We ran HSE06 on NaCuPO4 [P2_1/c] and found that its calculated minimum direct band gap is 3.81 eV.

When Cs2SnBr2Cl2 [I4/mmm] is calculated with HSE06, the calculated minimum direct band gap is 2.00 eV, the calculated band-gap energy (incl. SOC) is 1.82 eV and the calculated minimum direct band gap with spin-orbit coupling is 1.82 eV.

We ran HSE06 on La4Ge3S12 [R3c] and found that its calculated minimum direct band gap is 3.08 eV and its calculated band-gap energy (incl. SOC) is 2.97 eV.

When SrHoIO6 [P-31c] is calculated with HSE06 (remark: 4f levels left out), the calculated minimum direct band gap is 4.65 eV, the calculated band-gap energy (incl. SOC) is 4.54 eV and the calculated minimum direct band gap with spin-orbit coupling is 4.63 eV.